Simulation summary

- AsS3Sc4 (space group No. 139): PET-OMAD-S (machine-learned potential) E_f -1.9 eV atom⁻¹
- Sr2CrN3 (space group P-1), Ba substituting for Sr (site 1 of 2), 1 in 12: r2SCAN+rVV10 substitutional energy 0.4 eV